alpha-germanium(II) selenide (No. 62), germanium-site titanium
functional: hybrid DFT (HSE06)
remark: less sure for a partly filled d or f shell; a charge may not be stable; this method missed its lab check
(0/2-) CTL below the CBM: 0.01 eV

ferroelectric LiNbO3 (R3c), interstitial Al
functional: hybrid DFT (HSE06)
remark: a lower state may be missing; the host's gap is unsure; the guest may have taken a host atom's site; this method missed its lab check
(3+/2+) CTL below the CBM: 0.72 eV
(2+/+) CTL below the CBM: 0.13 eV

a-In-Si-O (In:Si = 5:1) containing an H_i defect, realization no. 6 of the 155-atom cell
functional: DFT (r2SCAN)
remark: a learned potential made the glass; not checked against measurements; the RPA puts such levels lower in energy
energy below the CB edge at which the formation energies of the most stable +1 site and the most stable -1 site cross (hydride only for charge -1): -1.24 eV
defect level +1/-1 below EC (positive = below the CBM), with each charge state at its minimum-energy site: -0.72 eV

low-density amorphous InGaZnO₄ (4.75 g/cm³) with an O vacancy, averaged over sites
functional: hybrid DFT (HSE06)
remark: a learned potential made the glass; not checked against measurements; the RPA puts such levels lower in energy
(2+/0) CTL below the CBM: 0.40 eV
energy of the conduction band minimum relative to the (+2/0) transition level, after any downhill hop at each charge: 0.28 eV

amorphous indium tin zinc oxide (In:Sn:Zn = 1:1:1 in atomic ratio) with interstitial hydrogen, realization no. 1 of the 150-atom cell
functional: hybrid DFT (HSE06)
remark: a learned potential made the glass; not checked against measurements; the RPA puts such levels lower in energy
energy below the CB edge at which the formation energies of the most stable +1 site and the most stable -1 site cross (hydride only for charge -1): -1.40 eV
defect level +1/-1 below EC (positive = below the CBM), with each charge state at its minimum-energy site: -1.05 eV

ordered Sc₀.₁₂₅Al₀.₈₇₅N (No. 8), scandium-site molybdenum, chemically ordered alloy
functional: hybrid DFT (HSE06)
remark: less sure for a partly filled d or f shell; a charge may not be stable; the host's gap may be too narrow
(-/2-) CTL below the CBM: 0.19 eV

ordered Ge₀.₂₅Si₀.₇₅ (No. 115), germanium-site tantalum, chemically ordered alloy
functional: DD-RSH-CAM
remark: spin-orbit coupling matters here, and is left out; less sure for a partly filled d or f shell; this method missed its lab check
(0/-) CTL below the CBM: 0.26 eV

interstitial O in amorphous In-Ga-Zn oxide (In:Ga:Zn = 1:2:1), at a site where it rests at charge 0 as a peroxide ion, with O bonded to Ga at 1.87 Å, Zn at 2.22 Å, and O bonded to Zn at 1.96 Å, In at 2.15 Å
functional: DFT (r2SCAN)
remark: a learned potential made the glass; not checked against measurements, and a related check on crystals missed; a single hole may be bound too weakly; one site in one model; includes a lasting rearrangement of the glass
(0/-) CTL below the CBM: 0.76 eV
(0/-) CTL above the VBM: 0.92 eV

amorphous indium gallium zinc oxide (In:Ga:Zn = 2:1:2 in atomic ratio) with interstitial oxygen, site where it relaxes to a peroxide ion in the 0 charge state, with one O coordinated to Zn at 1.94 and 1.95 Å and the other to Ga at 1.90 Å and Zn at 2.10 Å
functional: DFT (r2SCAN)
remark: a learned potential made the glass; not checked against measurements, and a related check on crystals missed; a single hole may be bound too weakly; one site in one model; includes a lasting rearrangement of the glass; a lower form of another sort isn't counted
(0/-) CTL below the CBM: 0.15 eV
(-/2-) CTL below the CBM: 0.92 eV
(-/2-) CTL above the VBM: 0.24 eV

O-site N dopant in amorphous InGaZnO (In/Ga/Zn = 2/1/3), substituting an O whose pristine bonds were Ga 1.86 Å, Zn 1.95 Å, Ga 1.95 Å
functional: DD-PBE0
remark: a learned potential made the glass; not checked against measurements, and a related check on crystals missed; one site in one model
(+/-) CTL below the CBM: 0.83 eV
(+/-) CTL above the VBM: 2.16 eV

nitrogen incorporated in place of oxygen in an amorphous Ga-Zn-O network (Ga-to-Zn ratio of 5 to 1), averaged over sites
functional: HISS
remark: a learned potential made the glass; not checked against measurements, and a related check on crystals missed; a single hole may be bound too weakly
(+/0) CTL below the CBM: 2.19 eV
(0/-) CTL below the CBM: 1.86 eV
(+/0) CTL above the VBM: 2.21 eV
(0/-) CTL above the VBM: 2.55 eV

a-In-Zn-O (In:Zn = 2:1) containing an O_i defect, site where the 0 charge state forms a peroxide anion, each O coordinated to two In, at 2.21 and 2.37 Å for one O and 2.18 and 2.18 Å for the other
functional: DFT (r2SCAN)
remark: a learned potential made the glass; not checked against measurements, and a related check on crystals missed; the RPA puts such levels lower in energy; one site in one model; includes a lasting rearrangement of the glass
(0/2-) CTL below the CBM: 0.42 eV